DFT results

With r2SCAN+rVV10, we obtain for C10H10N5O6V [P-1] a formation energy of -0.5 eV atom⁻¹.
With r2SCAN, we obtain for Y2Rh4Ga3Al [P-4m2] a formation energy of -0.9 eV atom⁻¹.
With r2SCAN, we obtain for GeP4 [P2_1/c] a formation energy of 0.1 eV atom⁻¹.
With r2SCAN, we obtain for CuPd2PtO6 [Cmmm] a formation energy of -0.6 eV atom⁻¹.
Calculations on La5Ni5Cu2 [C2/m] with r2SCAN yield a formation energy of -0.2 eV atom⁻¹.
Calculations on TlCuPaTe3 [Cmcm] with r2SCAN+rVV10 yield a formation energy of -0.7 eV atom⁻¹.
Calculations on Sr2Ni3AgAs4 [P-4m2] with r2SCAN yield a formation energy of -0.7 eV atom⁻¹.
With r2SCAN+rVV10, we obtain for RhPtBi6 [C2/m] a formation energy of -0.2 eV atom⁻¹.
With r2SCAN+rVV10, we obtain for Ba6S5F [C2/m] a formation energy of -2.5 eV atom⁻¹.
With r2SCAN+rVV10, we obtain for CsRb2AlAs2 [Ibam] a formation energy of -0.6 eV atom⁻¹.
Calculations on C12H14Cl2O4 [C2/c] with r2SCAN+rVV10 yield a formation energy of -0.3 eV atom⁻¹.
Calculations on SrGa2Al6 [P4/mmm] with r2SCAN yield a formation energy of -0.2 eV atom⁻¹.
With r2SCAN, we obtain for Na3Np2VSe6 [C2/m] a formation energy of -1.6 eV atom⁻¹.
With r2SCAN, we obtain for Na2CuAlAs2 [Ibam] a formation energy of -0.5 eV atom⁻¹.
With r2SCAN, we obtain for Ni15AlSb4 [P4/mmm] a formation energy of -0.2 eV atom⁻¹.
Calculations on NpTa4O12 [I4/mmm] with r2SCAN yield a formation energy of -3.1 eV atom⁻¹.
With r2SCAN+rVV10, we obtain for Rb2SnI3Br [Immm] a formation energy of -1.2 eV atom⁻¹.
With r2SCAN, we obtain for Cs4CdU3O12 [Im-3m] a formation energy of -2.8 eV atom⁻¹.
With r2SCAN, we obtain for Ba7AgAu4 [Cm] a formation energy of -0.6 eV atom⁻¹.
With r2SCAN, we obtain for LuCm3V4O16 [C222] a formation energy of -3.2 eV atom⁻¹.
With r2SCAN+U, we obtain for Ni3PtO2(BO3)2 [C2/m] a formation energy of -1.7 eV atom⁻¹.
Calculations on Na4CdGe2Se6 [C2] with r2SCAN yield a formation energy of -0.9 eV atom⁻¹.
With r2SCAN, we obtain for Y6AuSe3S2 [C2/m] a formation energy of -1.9 eV atom⁻¹.
Calculations on BiCr2IrO8 [Cmmm] with r2SCAN+U yield a formation energy of -1.6 eV atom⁻¹.
With r2SCAN, we obtain for Rb2PbSi3O9 [P6_3/m] a formation energy of -2.5 eV atom⁻¹.
Calculations on Gd4NiO4Se4 [C2/m] with r2SCAN yield a formation energy of -2.5 eV atom⁻¹.
With r2SCAN, we obtain for YPdSi3 [I4mm] a formation energy of -0.6 eV atom⁻¹.
With r2SCAN, we obtain for Sc3PdAl3Sn2 [P-62m] a formation energy of -0.7 eV atom⁻¹.
With r2SCAN+U, we obtain for Li4TiMoO6 [C2] a formation energy of -2.5 eV atom⁻¹.
Calculations on NaHg2GaCl4 [P1] with r2SCAN+rVV10 yield a formation energy of -1.2 eV atom⁻¹.
With r2SCAN, we obtain for Zr6AgAl [I4/mmm] a formation energy of -0.1 eV atom⁻¹.
Calculations on CaLaS2 [P4/mmm] with r2SCAN yield a formation energy of -2.4 eV atom⁻¹.